- technetium(10-10) (P6_3/mmc) on a Ba4Sb2O(001) (I4/mmm) substrate: r2SCAN+rVV10 shortest nearest-neighbour distance across the interface 2.60 Å, interface dipole barrier 2.15 eV
- Ti3B4(001) (Immm) on a RbLaO2(0001) (R-3m) substrate: r2SCAN+rVV10 shortest nearest-neighbour distance across the interface 4.21 Å, interface dipole barrier 2.11 eV
- niobium-germanium(110) (Pm-3n) on an aluminum antimonide (110) (F-43m) substrate: r2SCAN+rVV10 shortest nearest-neighbour distance across the interface 2.63 Å, interface dipole barrier -0.710 eV
- SrAg5(10-10) (P6/mmm) on a molybdenum disulfide (0001) (P6_3/mmc) substrate, coincidence cell 2: r2SCAN+rVV10 shortest nearest-neighbour distance across the interface 2.83 Å, interface dipole barrier -1.67 eV
- tungsten(110) (Pm-3n) on a Lu2WO6(001) (P2/c) substrate: r2SCAN+rVV10 shortest nearest-neighbour distance across the interface 1.88 Å
- chromium aluminum carbide (0001) (P6_3/mmc) on a gallium phosphide (111)B (F-43m) substrate: r2SCAN+rVV10 shortest nearest-neighbour distance across the interface 2.28 Å, interface dipole barrier -0.730 eV
- R-3m B13C2(0001) on C2/c CaAl4O7(110): r2SCAN+rVV10 shortest nearest-neighbour distance across the interface 1.39 Å, interface dipole barrier 2.26 eV
- Fm-3m TiN(100) on C2/c Bi2Se3O10(11-1): r2SCAN+rVV10 shortest nearest-neighbour distance across the interface 2.05 Å, interface dipole barrier -1.05 eV
- tin(110) (I4_1/amd) on an arsenic triselenide (010) (P2_1/c) substrate: r2SCAN+rVV10 shortest nearest-neighbour distance across the interface 2.92 Å, interface dipole barrier -0.0148 eV
- Ta2GaC(0001) (P6_3/mmc) on a CaIn2P2(0001) (P6_3/mmc) substrate: r2SCAN+rVV10 shortest nearest-neighbour distance across the interface 2.84 Å, interface dipole barrier 0.560 eV
- tantalum nitride (100) (Fm-3m) on a silver indium telluride (110) (I-42d) substrate, coincidence cell 2: r2SCAN+rVV10 shortest nearest-neighbour distance across the interface 2.85 Å, interface dipole barrier -1.60 eV
- zinc(0001) (P6_3/mmc) on a palladium silicide (10-10) (P-62m) substrate: r2SCAN+rVV10 shortest nearest-neighbour distance across the interface 2.47 Å, contact potential Vc -0.395 eV
- AlGaN2(100) (Pmc2_1) [wurtzite (11-20)] on a silica(10-10) (P3_221) substrate: r2SCAN+rVV10 shortest nearest-neighbour distance across the interface 1.73 Å
- SrPd5(11-21) (P6/mmm) on a magnesium orthosilicate (010) (Pnma) substrate: r2SCAN+rVV10 shortest nearest-neighbour distance across the interface 2.11 Å, interface dipole barrier -0.231 eV
- YGa2(10-11) (P6/mmm) on a CaMg2As2(0001) (P-3m1) substrate, coincidence cell 2: r2SCAN+rVV10 shortest nearest-neighbour distance across the interface 2.62 Å, interface dipole barrier 1.14 eV
- palladium(111) (Fm-3m) on a zinc fluoride (101) (P4_2/mnm) substrate: r2SCAN+rVV10 shortest nearest-neighbour distance across the interface 2.23 Å, interface dipole barrier -0.569 eV
- Mo3Ga(110) (Pm-3n) on an aluminum fluoride (11-20) (R-3c) substrate, coincidence cell 3: r2SCAN+rVV10 shortest nearest-neighbour distance across the interface 2.11 Å, interface dipole barrier -1.30 eV
- hafnium(10-11) (P6_3/mmc) on a barium orthotitanate (010) (P2_1/c) substrate, coincidence cell 3: r2SCAN+rVV10 shortest nearest-neighbour distance across the interface 2.05 Å, interface dipole barrier 2.61 eV
- Zn3Mo2O9(001) (P2_1/m) on a calcium pyrotantalate (100) (Fd-3m) substrate: r2SCAN+rVV10 shortest nearest-neighbour distance across the interface 1.93 Å, interface dipole barrier 0.0492 eV
- copper(110) (Fm-3m) on a strontium yttrium oxide (101) (Pnma) substrate, coincidence cell 3: r2SCAN+rVV10 shortest nearest-neighbour distance across the interface 1.93 Å, interface dipole barrier 1.75 eV
- molybdenum monocarbide (11-20) (P-6m2) on a calcium hexafluoroplatinate (01-12) (R-3) substrate: r2SCAN+rVV10 shortest nearest-neighbour distance across the interface 2.03 Å, interface dipole barrier -1.52 eV
- molybdenum dioxide (100) (P4_2/mnm) on a boron arsenide (110) (F-43m) substrate: r2SCAN+rVV10 shortest nearest-neighbour distance across the interface 1.39 Å, interface dipole barrier 1.09 eV
- P4/mmm MnPt(110) on Pnma YCuS2(101): r2SCAN+rVV10 shortest nearest-neighbour distance across the interface 2.37 Å, interface dipole barrier 0.0690 eV
- zirconium carbide (100) (Fm-3m) on an AgLaOS(001) (P4/nmm) substrate: r2SCAN+rVV10 shortest nearest-neighbour distance across the interface 2.19 Å, interface dipole barrier -0.526 eV
- yttrium phosphide (100) (Fm-3m) on a calcium cyanamide (01-12) (R-3m) substrate: r2SCAN+rVV10 shortest nearest-neighbour distance across the interface 2.41 Å, interface dipole barrier 1.09 eV
- zirconium disilicide (010) (Cmcm) on a zinc oxide (10-10) (P6_3mc) substrate: r2SCAN+rVV10 shortest nearest-neighbour distance across the interface 1.71 Å, interface dipole barrier 0.757 eV
- LaRh(001) (Cmcm) on a lithium sulfide (111) (Fm-3m) substrate, coincidence cell 2: r2SCAN+rVV10 shortest nearest-neighbour distance across the interface 2.46 Å, interface dipole barrier 1.24 eV
- yttrium dihydride (111) (Fm-3m) on a Bi2GeTe4(0001) (R-3m) substrate, coincidence cell 2: r2SCAN+rVV10 shortest nearest-neighbour distance across the interface 2.83 Å, interface dipole barrier -1.58 eV
- calcium(111) (Fm-3m) on a hafnium silicate (101) (I4_1/amd) substrate, coincidence cell 3: r2SCAN+rVV10 shortest nearest-neighbour distance across the interface 2.23 Å, interface dipole barrier 1.17 eV
- F-43m GaP(110) on F-43m GaAs(100), fit 2: r2SCAN+rVV10 shortest nearest-neighbour distance across the interface 2.30 Å
- I4/mmm NbGa3(112) on F-43m ZnS(110), fit 2: r2SCAN+rVV10 shortest nearest-neighbour distance across the interface 2.51 Å, interface dipole barrier -0.394 eV
- BaAu2P4(001) (Fddd) on a germanium(110) (Fd-3m) substrate: r2SCAN+rVV10 shortest nearest-neighbour distance across the interface 2.35 Å